Computed values

GdOCl (space group P4/nmm) by DFT-HSE06 => largest spin moment on one atom 6.872 μB
rhombohedral Sb2Te3 (space group R-3m), +2.4% shear strain between [11-20] and [0001] by r²SCAN+D3(BJ) => lowest optical phonon at the zone centre (negative if imaginary) 46.31 cm⁻¹
ScAu2Zn (space group P4/mmm) by OFR2 => volume 17.2 Å³ per atom
monoclinic Al1 As1 Ga1 In2 P1 Sb2 (space group Cm, No. 8) by DFT-HSE06 => electron effective mass 0.07 electron masses
Nb4Co3Ir5 (space group P2/m) by DFT (LDA) => density of states within about 0.4 eV of the Fermi level 1.348 states/eV per atom, largest spin moment on one atom 0.001 μB
Zn2Si (space group Fm-3m) by DFT-r2SCAN => highest zone-centre vibration of the computed cell 313.8 cm⁻¹
orthorhombic Cu2 Ga1 Ni2 Zr1 (space group Imm2, No. 44), (001) plane strained biaxially by -0.5% by DFT-r2SCAN => volume 13.1 Å³ per atom
Pb2SeTe (space group P4/nmm) by DFT (LDA) => volume 30.5 Å³ per atom